Computed values

| formula | symmetry | system | method | energy relative to the unstrained cell [meV/atom] | mean in-plane stress, positive in tension [GPa] |
|---|---|---|---|---|---|
| Ta₂NbWCo₁₂ | No. 139 | (001) in-plane biaxial strain of +0.8% | PET-OMAD-S (machine-learned potential) | 1.725 | 3.037 |